Task: estimate the DFT (r2SCAN) result for sodium hopping between interstitial positions in hafnium diboride (P6/mmm).
Answer: QTAIM charge of Na in the ground-state configuration 0.66 e, μ(Na) in the lowest-energy state 0 μB, relaxation volume Ω_rel of the lowest-energy state 16.9 Å^3, minimum Na-B distance in the ground state 2.04 Å and minimum Na-Hf distance in the ground state 2.14 Å